formula; case; method; remark; result
zinc-blende SiC (3C, F-43m) containing 7.6×10²⁰ Al atoms/cm³ in place of 1.56% of the C atoms; periodic array of neutral dopants, at the undoped r2SCAN lattice, no spin-orbit coupling; LAK on r2SCAN geometries; not checked against measurements; "theoretical mean energy of the lowest majority-spin impurity band in the gap (above the valence band edge) 0.90 eV; theoretical bottom of the lowest majority-spin impurity band in the gap (above the valence band edge) 0.74 eV; theoretical top of the lowest majority-spin impurity band in the gap (above the valence band edge) 1.33 eV; filling of the lowest majority-spin impurity band in the gap 100 %; share on Al of the lowest majority-spin impurity band in the gap 21 %; share on Al's neighbors of the lowest majority-spin impurity band in the gap 32 %"
wurtzite-structure GaN containing 25 at.% calcium and 12.5 at.% tantalum relative to total cations; stress-free, one quasi-random Ga30Ca12Ta6N48 cell, single domain; HSE06 hybrid DFT; not checked against measurements; "piezoelectric constant e31 -0.69 C/m²; piezoelectric constant e15 -0.33 C/m²; piezoelectric constant e31,f of a clamped film -0.70 C/m²"
bare (0001) face of ruthenium; "reaction Et2S → C4H9S* + H* (by C-H scission; Et2S = diethyl sulfide), 1.01 nm² cell, gas at 10 Pa"; transition-state theory on r2SCAN+rVV10; this method missed its lab check on sticking probabilities; "Arrhenius activation energy of the reaction from the adsorbed state (250 °C) 0.39 eV; log10 of the prefactor of the reaction from the adsorbed state in s⁻¹ (250 °C) 12.9; log10 of the rate constant of the reaction from the adsorbed state in s⁻¹ (250 °C) 9.2; log10 of the reverse rate constant in s⁻¹ (250 °C) 4.9; log10 of the reaction probability per collision (250 °C) 0.0"
an interstitial O2 molecule in amorphous In-Zn oxide (In:Zn = 2:1); at a site beside a void where it rests at charge 0 as a triplet O2 molecule, with O bonded to no metal, and O bonded to Zn at 2.27 Å, Zn at 2.45 Å; r2SCAN meta-GGA; "a learned potential made the glass; not checked against measurements, and a related check on crystals missed; one site in one model"; transition level below conduction band (0/-2) 0.06 eV